Calculated properties

With G0W0@ωB97X-D3(BJ)//ωB97X-D3(BJ), we obtain for gaseous n-C4H10 (name: butane) a binding energy of occupied level 1 (counted from the highest, with levels of like energy grouped) of 11.8 eV, a binding energy of occupied level 2 (counted from the highest, with levels of like energy grouped) of 12.0 eV, a binding energy of occupied level 3 (counted from the highest, with levels of like energy grouped) of 12.1 eV, a binding energy of occupied level 4 (counted from the highest, with levels of like energy grouped) of 12.8 eV, a binding energy of occupied level 5 (counted from the highest, with levels of like energy grouped) of 13.3 eV and a binding energy of occupied level 6 (counted from the highest, with levels of like energy grouped) of 14.6 eV.

With r²SCAN+rVV10, we obtain for an unsupported (010) nanosheet comprising 6 cationic layers of antipolar Pbca-Hf0.5Zr0.5O2 (indexed on a 10.0 × 5.2 × 5.1 Å cell, Hf and Zr in alternate planes, with 2 HF taken up on each face per 51 Å² cell) (remark: not checked against measurements; sensitive to the arrangement of H) a mean bond length of OH bound to 2 cations (at the face with the higher vacuum level) of 2.17 Å and a mean Bader charge of OH bound to 2 cations (at the face with the higher vacuum level) of -0.65 e.